DFT results

an O vacancy with added H near the interface of amorphous SiO2 on β-Ga2O3(-201), 1.0 Å into the β-Ga2O3 from interface 1; HSE06 (remark: one site in one model; not checked against measurements); binding energy (positive if bound) relative to interstitial H 5.9 Å into the amorphous SiO2 (Fermi level at the CBM of β-Ga2O3): 0.49 eV